h-BN in P63/mmc, Si–vacancy complex (Si_B–V_B), at the measured lattice, charge -3, spin 1/2, about C1 symmetry, nucleus: B with 3 N at 1.42 to 1.47 Å, 3.23 Å from the atom with the most spin
functional: HSE06 hybrid DFT
¹¹B quadrupolar coupling constant CQ: 3.57 MHz
EFG asymmetry (Vxx − Vyy)/Vzz: 0.26
spin-up minus spin-down electron count in the atom's Voronoi cell: 0.042 electrons
integrated p spin density inside the atomic PAW sphere: -0.002 electrons